When iron at an interstitial site in hexagonal gallium nitride (charge +1, spin 3/2, about C3v symmetry, nucleus: Ga with 4 N at 1.86 to 2.09 Å and 1 Fe at 2.29 Å, 2.29 Å from the atom with the most spin, mean of 3 alike) is calculated with PBEsol on HSE06 geometries (remark: the isotropic part lacks core polarization), the isotropic ⁶⁹Ga hyperfine coupling a is -40.5 MHz and the axial ⁶⁹Ga hyperfine coupling b (A∥ = a + 2b) is 0.74 MHz.

We ran PBEsol on HSE06 geometries on a gallium–oxygen divacancy in beta-gallium oxide (C2/m) (charge 0, spin 1/2, on the Ga site with 4 O at a mean 1.84 Å and the O site with 3 Ga at a mean 1.91 Å, about Cs symmetry, nucleus: Ga with 6 O at 1.91 to 2.14 Å, 1.98 Å from the atom with the most spin, mean of 2 alike) (remark: the isotropic part lacks core polarization) and found that its isotropic ⁶⁹Ga hyperfine coupling a is -90.7 MHz and its axial ⁶⁹Ga hyperfine coupling b (A∥ = a + 2b) is -0.53 MHz.